Computed values

We ran transition-state theory on r2SCAN-D4//PBE0-D3(BJ) with Lindemann falloff on the gas-phase reaction Ru(Me-amd)2(CO)2 → RuH(Me-amd)(CO)2 + CH3NC(CH3)NCH2 (Me-amd: N,N'-dimethylacetamidinate) (remark: the same calculation in ωB97M-V missed its lab check on main-group rates; the saddle lies below the separated products; a bond opens before this saddle, over an unknown barrier) and found that its decadic logarithm of the maximum rate coefficient in s⁻¹ at 300 °C in 100 Pa of N2 is 2.1. We ran rev-vdW-DF2//r2SCAN+rVV10 on the reaction [C5H7O2]* + Mo(MeCp)(CO)2(NO) → [C5H7O2]Mo(MeCp)(CO)(NO)* + CO (Mo(MeCp)(CO)2(NO) = dicarbonyl(methylcyclopentadienyl)(nitrosyl)molybdenum) at a full inhibitor layer of acetylacetone (enol) (bound by Hacac → C5H7O2* + ½ H2; 2.7 per nm²) on bare W(110) (1.48 nm² cell) (remark: not checked against measurements; the separated products may be too high) and found that its overall reaction energy, separated reactants to separated products is 2.07 eV. We ran r2SCAN with semicore states on an O atom (bonded to 1 In, 2 Ga and 1 Zn at 1.84 to 2.25 Å) in amorphous InGaZnO4 (defect-free, quenched sample 1) (remark: such values missed their lab check; a learned potential made the glass) and found that its ¹⁷O QCC (C_Q) is -3.41 MHz. We ran DD-PBE0 on HSE06 geometries on a vacancy of Zn in wurtzite ZnO in P63mc (charge +1, spin 3/2, about C3v symmetry, nucleus: Zn with 4 O at 1.96 to 1.98 Å, 3.58 Å from the atom with the most spin, mean of 3 alike) (remark: the isotropic part lacks core polarization) and found that its a_iso(⁶⁷Zn) is -0.66 MHz and its b(⁶⁷Zn) (hyperfine convention A∥ = a + 2b) is 0.05 MHz. We ran rev-vdW-DF2//r2SCAN+rVV10 on the reaction Hf(NEtMe)4 → HfC12H32N4(H)* (in which the surface's O-H bond parts, with what it took from the surface in brackets; Hf(NEtMe)4 = tetrakis(ethylmethylamido)hafnium) at a full inhibitor layer of acetic acid (bound by AcOH + OH* → C2H3O2* + H2O; 6.7 per nm²), less one molecule per cell, on a-HfO2 slab with 6.7 surface OH per nm² (cell footprint 1.19 nm²) (remark: not checked against measurements; crowded by its periodic images; one patch of a glass that a learned potential made) and found that its surface reaction barrier starting from the adsorbed state is 0.93 eV. When the polar Pca2₁ phase of ZrO2 with 3.12 cat.% Mg and 6.25 cat.% Nb (at zero stress, single quasirandom Zr29Nb2MgO64 supercell without domain walls, tensor axes: 1 long axis, 3 along P (P = 0 in fluorite)) is calculated with HSE06 (remark: not checked against measurements), the e33 is -1.51 C m⁻², the e31 is -2.46 C m⁻², the e32 is -1.94 C m⁻², the e15 is -0.39 C m⁻² and the e24 is 0.68 C m⁻². When a free pair of neutral nickel and xenon atoms (ΔE = E_pair − ΣE_atom, lowest electronic state identified) is calculated with scalar-relativistic Hartree-Fock (remark: not checked against measurements), the potential energy of interaction with the atoms 1.3 Å apart is 45.31 eV, the potential energy of interaction with the atoms 1.4 Å apart is 31.13 eV, the potential energy of interaction with the atoms 1.5 Å apart is 22.00 eV, the potential energy of interaction with the atoms 1.6 Å apart is 16.01 eV, the potential energy of interaction with the atoms 1.8 Å apart is 8.367 eV and the potential energy of interaction with the atoms 2 Å apart is 4.941 eV. We ran B2GP-PLYP-D3(BJ)//ωB97X-D3(BJ) on the gas-phase electron-impact dissociative ionization e + MgCl(SH) → Mg(SH)⁺ + Cl + 2e (remark: not checked against measurements) and found that its thermochemical threshold E_th(0 K) is 11.97 eV. When the Cu-doped (10-12)[1-210] symmetric tilt GB in hcp Ru (solute coverage of one atom per 0.69 nm²) is calculated with PBEsol (remark: the same calculation in r2SCAN missed its lab check), the solute segregation energy to the lowest-energy site from a substitutional site in bulk Ru (negative if bound) is -0.60 eV. When the gas-phase dissociative electron attachment e⁻ + HfCl2(NEtMe) → HfCl(NEtMe)⁻ + Cl is calculated with PBE0-D3(BJ)//ωB97X-D3(BJ) (remark: not checked against measurements), the thermochemical threshold E_th(0 K) is 4.69 eV. We ran r2SCAN+rVV10 on Y-doped polar orthorhombic Hf0.5Zr0.5O2 (Pca2₁) with Y on 6.25% of cation sites and charge-compensating vacancies on 1.56% of O sites ((111) film, +2% biaxial strain, Hf15Zr15Y2O63 SQS cell, homogeneous polarization switching via the tetragonal phase) (remark: not checked against measurements) and found that its energy barrier for polarization reversal is 32.6 meV per formula unit, its energy of the polarization-reversed state with respect to the starting state, for a fixed dopant arrangement is 10.9 meV per formula unit, its c-axis spontaneous polarization, half the polarization change on switching is 43.3 μC cm⁻² and its spontaneous polarization in the film thickness direction is 24.6 μC cm⁻². When MoO2F on the (110) surface of molybdenum is calculated with detailed balance with unit sticking on rev-vdW-DF2 (remark: this method missed its lab check on binding energies), the log10 of the thermal desorption rate constant k_des in s⁻¹ at 200 °C is -37.8, the log10 of the thermal desorption rate constant k_des in s⁻¹ at 300 °C is -28.0 and the log10 of the thermal desorption rate constant k_des in s⁻¹ at 400 °C is -21.2. When the gas-phase reaction HfCpCl3 + Si(NH2)4 → Hf(NHSi(NH2)3)Cl3 + CpH (second reactant: a molecular model of an amino group; surface modeled: silicon nitride) is calculated with ωB97M-V//ωB97X-D3(BJ) (remark: another of the model's groups binds in the highest saddle, which may lie too low), the Eckart tunnelling factor κ at 100 °C for the highest TS is 2.7, the Eckart tunnelling factor κ at 200 °C for the highest TS is 1.8, the Eckart tunnelling factor κ at 300 °C for the highest TS is 1.5 and the Eckart tunnelling factor κ at 400 °C for the highest TS is 1.4. We ran RPBE on rescaled r2SCAN geometries on F bound to the Al vacancy in TiAl in P4/mmm, no. 123 (remark: not checked against measurements; run without spin, though r2SCAN would give the crystal moments) and found that its log10 of the vacancy concentration per host atom required to trap 50% of the F at 100 °C is -26.8, its log10 of the vacancy concentration per host atom required to trap 50% of the F at 400 °C is -15.1 and its log10 of the vacancy concentration per host atom required to trap 50% of the F at 800 °C is -9.6. When Si in Fd-3m, no. 227 (shear plane (111), shear direction [1-10], remaining stresses zero) is calculated with r2SCAN, the volume strain ε_V under 1.4% applied shear strain is 0.0 %, the volume strain ε_V under 3.5% applied shear strain is 0.0 %, the volume strain ε_V under 7% applied shear strain is -0.1 %, the volume strain ε_V under 10.5% applied shear strain is -0.3 %, the volume strain ε_V under 14% applied shear strain is -0.5 % and the volume strain ε_V under 17.5% applied shear strain is -1.0 %. We ran HSE06 on V_O+NH near the interface of amorphous SiO2 on amorphous InGaZnO4 (distance from interface 1 into the amorphous InGaZnO4: 3.3 Å) (remark: one site in one model; the passivant doesn't stay bonded at the defect; includes a wider rearrangement of the stack; an unsure charge correction; this method missed its lab check) and found that its defect level (+4/+2) above E_V of a-InGaZnO4 is 1.44 eV. We ran r2SCAN on a Ga atom (neighbours O at 1.82, 1.82, 1.84 and 1.96 Å; nearest metal Zn at 2.95 Å; 2.44 Å from the defect) at interstitial H (charge +1; as a hydroxyl; nearest metals Ga at 2.4 Å, In at 2.7 Å, In at 2.7 Å, Ga at 2.9 Å and Ga at 3.1 Å) in non-crystalline In–Ga–Zn oxide with [In]:[Ga]:[Zn] = 4:1:1 (remark: such values missed their lab check; a learned potential made the glass) and found that its ⁷¹Ga quadrupolar coupling constant C_Q is 23.6 MHz and its quadrupolar asymmetry parameter η_Q is 0.40. We ran optB88-vdW//rev-vdW-DF2 on an adlayer of Cp on Si-terminated tetragonal MoSi2(112) (1.65 nm² of surface per periodic cell) (remark: not checked against measurements; the surface itself rearranges; a forced packing, past saturation) and found that its E_f per adsorbate at 6.1 nm⁻² (average, referenced to CH4(g) and H2(g)) is 6.10 eV. We ran HISS on a vacancy of O in alpha-quartz SiO2 in P3221 (net spin 1 μB at charge +1 and 0 μB at charge 0, in a metastable form at charge +1) (remark: one charge is never the lowest (negative U); such values missed their lab check) and found that its relaxation energy in charge state +1, from the equilibrium geometry of charge state 0 is 1.94 eV, its Huang–Rhys factor S for relaxation in charge state +1 from the geometry of charge state 0 is 45, its effective harmonic phonon energy of the q = +1 potential energy curve in the +1/0 configuration coordinate diagram is 38 meV, its relaxation energy in charge state 0, from the equilibrium geometry of charge state +1 is 2.45 eV, its Huang–Rhys factor S for relaxation in charge state 0 from the geometry of charge state +1 is 41 and its effective harmonic phonon energy of the q = 0 potential energy curve in the +1/0 configuration coordinate diagram is 56 meV. We ran HSE06 on wurtzite Al0.75Sc0.25N with Zn on 2.08% of the cation sites and O on 2.08% of the anion sites (stress-free, one quasi-random Al35Sc12ZnN47O cell, single domain) (remark: the same calculation in r2SCAN+rVV10 missed its lab check) and found that its piezoelectric coefficient d33 is 15.1 pm/V, its piezoelectric coefficient d31 is -5.6 pm/V, its piezoelectric coefficient d15 is -2.7 pm/V and its d33,f of a substrate-clamped film along the c axis is 9.18 pm/V. When an O atom (bonded to 1 In, 1 Ga and 1 Zn at 1.83 to 2.13 Å) in non-crystalline In–Ga–Zn oxide with [In]:[Ga]:[Zn] = 2:1:1 (pristine, quenched model 2) is calculated with LAK on r2SCAN geometries (remark: such values missed their lab check; a learned potential made the glass), the ¹⁷O QCC (C_Q) is 4.72 MHz. When the (021) twin boundary of C54-structured TiSi2 (with a the shortest axis and c the longest) is calculated with r2SCAN (remark: not checked against measurements), the GBE is 1.29 J/m^2 and the V_exc per unit area is 0.16 Å. When a surface F atom (bonded to Al; 0.3 Å above the adsorbate-free surface's top heavy atom) beside intact adsorbed EtSH on amorphous Al2O3 with 7.2 F atoms/nm² (coverage = 0.90/nm2) is calculated with r2SCAN+rVV10 (remark: one small patch, and a learned potential made the glass; the surface is metastable, as it has a lower form; a bond of the surface opens), the bond length d(F-Al) is 1.67 Å. We ran r2SCAN+rVV10 on Al_5 cluster on 1L-WS2 (most stable flat-lying geometry) and found that its min. d(Al–Al), intracluster is 2.60 Å, its shortest bond length to surface S is 2.41 Å, its sum of the Bader charges of the cluster atoms is 1.41 e, its Hirshfeld net spin population N↑ − N↓ of the cluster is 0.4 μB and its cluster–support adhesion energy, E_adh (gas-phase cluster fixed in the adsorbed geometry as reference, positive for binding) is 1.55 eV.